DFT results

With RPBE, we obtain for PtPdSi2 [Pmn21] a mean density of states in a window of roughly ±0.2 eV centred on EF of 0.230 states/eV per atom.
Calculations on BaTaO3 [Pm-3m] (in the BaCeO3 lattice) with r2SCAN meta-GGA yield a mean NN distance of 2.405 Å and an average nearest-neighbor distance at the 6-coordinate Ta site of 2.221 Å.
With DFT (PBE), we obtain for CGeSi4 [Imm2] (+3% uniaxial strain along [100]) a mean density of states in a window of roughly ±0.2 eV centred on EF of 0.101 states/eV per atom.
In experiments on unstrained Si3N4 (amorphous), the band gap is 5.0 eV (stoichiometric). With PBE0@PBE, we obtain for willemite-II Si3N4 [I-43d] (+2% uniaxial strain along [001]) a calculated Eg of 6.2 eV.
With r2SCAN meta-GGA, we obtain for CuRu3Al2 [P-3m1] (in the NbRu3Al2 lattice) a mean density of states in a window of roughly ±0.2 eV centred on EF of 1.178 states/eV per atom.
Calculations on K3Re2OBr10 [I4/mmm] ([001] axis strained by -3%, remaining dimensions unchanged) with DFT (PBEsol) yield a magnetization M of 0.2 μB/atom.
Calculations on Heusler ZrCu2Al with DFT (PBEsol) yield a volume per atom of 15 Å³ per atom.
Calculations on Zr2GeSiO8 [I-4] (under uniaxial strain of -1.6% in the [100] direction) with DFT (PBE) yield a calculated Eg of 4.0 eV.
With DFT-LDA, we obtain for Pb5C4Ge [Imm2] a volume per atom of 19 Å³ per atom.
With GFN1-xTB (tight binding), we obtain for β-tin [I41/amd] a relative total energy (P63/mmc phase taken as zero) of -680.8 meV per atom.
With DFT-LDA, we obtain for Sr2PbTiO6 [I4/m] an effective mass of electrons of 0.40 m_0.
Calculations on BN (boron nitride) [P-6m2] (-1% (0001) biaxial strain) with DFT-LDA yield a strain energy per atom of 6.218 meV per atom and an average in-plane stress (tensile positive) of -11.70 GPa.
With DFT (PBEsol), we obtain for Ni2Ga [P63/mmc] (remark: doubtful) a mean density of states in a window of roughly ±0.2 eV centred on EF of 0.481 states/eV per atom.
Calculations on AgCuSn [I4mm] (at 8 GPa) with r2SCAN meta-GGA yield a (V − V0)/V0 of -7.127 %.
Calculations on TaNbSe5 [Cm] with DFT (PBEsol) yield a calculated Eg of 0.5 eV.
With PBE0@PBE, we obtain for Si3CO8 [C2] a calculated Eg of 8.7 eV.